## tetragonal PbTiO3 (space group P4mm), Ta on Ti's site
r2SCAN meta-GGA results
nearest-neighbour distance d$_{NN}$ of Ta (neighbour: O), charge 0: 1.85 angstrom
displacement of Ta from the lattice site in charge state 0: 0.15 angstrom

## ferroelectric NbLiO$_3$ (space group R3c), Ta$_\text{i}$
r2SCAN meta-GGA results
remark: the guest may have taken a host atom's site
nearest-neighbour distance d$_{NN}$ of Ta (neighbour: O), charge +5: 1.93 angstrom

## ordered Hf$_{0.5}$Zr$_{0.5}$O$_2$ (space group P2$_1$), Ta$_\text{Zr}$, atomically ordered alloy
DD-RSH-CAM results
nearest-neighbour distance d$_{NN}$ of Ta (neighbour: O), charge +1: 1.91 angstrom
displacement of Ta from the lattice site in charge state +1: 0.02 angstrom
nearest-neighbour distance d$_{NN}$ of Ta (neighbour: O), charge 0: 2.04 angstrom
displacement of Ta from the lattice site in charge state 0: 0.03 angstrom
nearest-neighbour distance d$_{NN}$ of Ta (neighbour: O), charge -1: 2.11 angstrom
displacement of Ta from the lattice site in charge state -1: 0.05 angstrom

## rhombohedral YOF, Ta$_\text{Y}$
DD-RSH-CAM results
nearest-neighbour distance d$_{NN}$ of Ta (neighbour: O), charge +2: 1.88 angstrom
displacement of Ta from the lattice site in charge state +2: 0.22 angstrom
nearest-neighbour distance d$_{NN}$ of Ta (neighbour: O), charge +1: 1.95 angstrom
displacement of Ta from the lattice site in charge state +1: 0.18 angstrom
nearest-neighbour distance d$_{NN}$ of Ta (neighbour: O), charge 0: 2.16 angstrom
displacement of Ta from the lattice site in charge state 0: 0.03 angstrom

## monoclinic ZrO2 (space group P21/c), interstitial Ta
r2SCAN meta-GGA results
nearest-neighbour distance d$_{NN}$ of Ta (neighbour: O), charge +5: 1.90 angstrom
nearest-neighbour distance d$_{NN}$ of Ta (neighbour: O), charge +4: 1.96 angstrom
nearest-neighbour distance d$_{NN}$ of Ta (neighbour: O), charge +3: 1.94 angstrom
nearest-neighbour distance d$_{NN}$ of Ta (neighbour: O), charge +2: 2.07 angstrom
nearest-neighbour distance d$_{NN}$ of Ta (neighbour: O), charge +1: 2.11 angstrom

## A-La$_2$O$_3$, Ta$_\text{i}$
r2SCAN meta-GGA results
remark: this charge state isn't settled
nearest-neighbour distance d$_{NN}$ of Ta (neighbour: O), charge +2: 2.22 angstrom

## TiZrPb$_2$O$_6$ (space group R3m), Ta$_\text{Ti}$
HSE06 hybrid DFT results
remark: this charge state isn't settled
nearest-neighbour distance d$_{NN}$ of Ta (neighbour: O), charge +1: 1.92 angstrom
displacement of Ta from the lattice site in charge state +1: 0.06 angstrom
nearest-neighbour distance d$_{NN}$ of Ta (neighbour: O), charge 0: 1.92 angstrom
displacement of Ta from the lattice site in charge state 0: 0.06 angstrom

## beta-Ga2O3 (space group C2/m), Ta on Ga's site, on the 4i site with 6 O neighbours at a mean 2.00 Å
HSE06 hybrid DFT results
nearest-neighbour distance d$_{NN}$ of Ta (neighbour: O), charge +2: 1.92 angstrom
displacement of Ta from the lattice site in charge state +2: 0.05 angstrom
nearest-neighbour distance d$_{NN}$ of Ta (neighbour: O), charge +1: 1.97 angstrom
displacement of Ta from the lattice site in charge state +1: 0.03 angstrom

## cubic SrTiO3 (space group Pm-3m), Ta on Sr's site
DD-RSH-CAM results
remark: this charge state isn't settled
nearest-neighbour distance d$_{NN}$ of Ta (neighbour: O), charge +3: 1.97 angstrom
displacement of Ta from the lattice site in charge state +3: 0.63 angstrom
nearest-neighbour distance d$_{NN}$ of Ta (neighbour: O), charge +2: 1.89 angstrom
displacement of Ta from the lattice site in charge state +2: 0.98 angstrom

## ceria (CeO$_2$), Ta$_\text{Ce}$
DD-RSH-CAM results
remark: this charge state isn't settled
nearest-neighbour distance d$_{NN}$ of Ta (neighbour: O), charge +2: 1.90 angstrom
displacement of Ta from the lattice site in charge state +2: 0.30 angstrom
nearest-neighbour distance d$_{NN}$ of Ta (neighbour: O), charge +1: 1.90 angstrom
displacement of Ta from the lattice site in charge state +1: 0.01 angstrom
nearest-neighbour distance d$_{NN}$ of Ta (neighbour: O), charge 0: 1.89 angstrom
displacement of Ta from the lattice site in charge state 0: 0.01 angstrom

## tetragonal TiBaO$_3$ (space group P4mm), Ta$_\text{Ba}$
HSE06 hybrid DFT results
remark: the perfect host is probably unstable at 0 K; this charge state isn't settled
nearest-neighbour distance d$_{NN}$ of Ta (neighbour: O), charge +3: 1.89 angstrom
displacement of Ta from the lattice site in charge state +3: 0.98 angstrom
nearest-neighbour distance d$_{NN}$ of Ta (neighbour: O), charge +2: 1.91 angstrom
displacement of Ta from the lattice site in charge state +2: 0.99 angstrom

## rutile TiO$_2$ (space group P4$_2$/mnm), Ta$_\text{Ti}$
DD-RSH-CAM results
nearest-neighbour distance d$_{NN}$ of Ta (neighbour: O), charge +1: 1.96 angstrom
displacement of Ta from the lattice site in charge state +1: 0.00 angstrom
nearest-neighbour distance d$_{NN}$ of Ta (neighbour: O), charge 0: 1.95 angstrom
displacement of Ta from the lattice site in charge state 0: 0.02 angstrom

## rutile SnO2 (space group P42/mnm), interstitial Ta
HSE06 hybrid DFT results
nearest-neighbour distance d$_{NN}$ of Ta (neighbour: O), charge +5: 1.88 angstrom
nearest-neighbour distance d$_{NN}$ of Ta (neighbour: O), charge +3: 1.88 angstrom

## sinoite (Si$_2$ON$_2$), Ta$_\text{i}$
r2SCAN meta-GGA results
nearest-neighbour distance d$_{NN}$ of Ta (neighbour: O), charge +4: 2.04 angstrom
nearest-neighbour distance d$_{NN}$ of Ta (neighbour: O), charge +3: 2.08 angstrom
nearest-neighbour distance d$_{NN}$ of Ta (neighbour: O), charge 0: 2.26 angstrom
nearest-neighbour distance d$_{NN}$ of Ta (neighbour: N), charge -1: 2.22 angstrom
nearest-neighbour distance d$_{NN}$ of Ta (neighbour: O), charge -2: 1.90 angstrom
nearest-neighbour distance d$_{NN}$ of Ta (neighbour: N), charge -3: 2.25 angstrom

## Cu2O (space group Pn-3m), Ta on Cu's site
r2SCAN meta-GGA results
nearest-neighbour distance d$_{NN}$ of Ta (neighbour: O), charge +3: 1.91 angstrom
displacement of Ta from the lattice site in charge state +3: 1.02 angstrom
nearest-neighbour distance d$_{NN}$ of Ta (neighbour: O), charge 0: 1.84 angstrom
displacement of Ta from the lattice site in charge state 0: 0.69 angstrom
nearest-neighbour distance d$_{NN}$ of Ta (neighbour: O), charge -1: 1.80 angstrom
displacement of Ta from the lattice site in charge state -1: 0.49 angstrom

## WO3 (space group P21/c), interstitial Ta
DD-RSH-CAM results
remark: this charge state isn't settled
nearest-neighbour distance d$_{NN}$ of Ta (neighbour: O), charge +5: 1.94 angstrom

## hafnon (HfSiO$_4$), Ta$_\text{Hf}$
DD-RSH-CAM results
nearest-neighbour distance d$_{NN}$ of Ta (neighbour: O), charge +1: 2.04 angstrom
displacement of Ta from the lattice site in charge state +1: 0.00 angstrom
nearest-neighbour distance d$_{NN}$ of Ta (neighbour: O), charge 0: 2.13 angstrom
displacement of Ta from the lattice site in charge state 0: 0.00 angstrom
nearest-neighbour distance d$_{NN}$ of Ta (neighbour: O), charge -1: 2.12 angstrom
displacement of Ta from the lattice site in charge state -1: 0.18 angstrom

## yttrium aluminum garnet (Al$_5$Y$_3$O$_{12}$), Ta$_\text{Y}$
DD-RSH-CAM results
nearest-neighbour distance d$_{NN}$ of Ta (neighbour: O), charge +2: 2.07 angstrom
displacement of Ta from the lattice site in charge state +2: 0.01 angstrom
nearest-neighbour distance d$_{NN}$ of Ta (neighbour: O), charge +1: 2.15 angstrom
displacement of Ta from the lattice site in charge state +1: 0.00 angstrom
nearest-neighbour distance d$_{NN}$ of Ta (neighbour: O), charge 0: 2.25 angstrom
displacement of Ta from the lattice site in charge state 0: 0.00 angstrom